DFT results

According to DFT-r2SCAN, intermetallic GdMg<sub>3</sub> (Fm-3m) has a volumetric mass density of 3.87 g/cm³, a cohesive energy (E<sub>coh</sub>) of 2.39 eV atom⁻¹ and an electronic density of states at the Fermi level N(E<sub>F</sub>) of 0.36 per eV per atom.